r2SCAN+rVV10 predicts that I41/amd YSi2(001) grown on Fm-3m Cu(111), lattice match 4 has a work of separation of 2.62 J/m², a shortest distance across of 2.18 Å and a contact potential of -0.374 eV.
r2SCAN+rVV10 predicts that P-4m2 AlInAs2(100) [zincblende (110)] on Im-3 IrAs3(110) has a work of separation of 1.69 J/m², a shortest distance across of 2.43 Å and an interface dipole of 0.314 eV.